DFT results

We ran DFT-r2SCAN on N substituting for S (site 1 of 2) in La4PtSeS2 (P2/m) (1 in 8) (remark: doubtful) and found that its substitution energy E_sub is 2.37 eV.
We ran DFT-r2SCAN on a Bi atom occupying a Ge lattice site in orthorhombic GeSi₁₁ (C222) (1 out of 4) and found that its substitution energy E_sub is 1.68 eV.
We ran DFT-HSE06 on a Cu atom occupying an Au lattice site in cubic Hf₃Au₂Al (Fd3̄m) (1 out of 8) (remark: doubtful: it includes the strain energy of another functional's geometry) and found that its substitution energy E_sub is 0.58 eV.
When a S atom occupying a Te lattice site in rhombohedral Sc₂TeSe (R3m) (1 out of 7) is calculated with SevenNet-l3i5 (machine-learned potential), the substitution energy E_sub is -0.99 eV.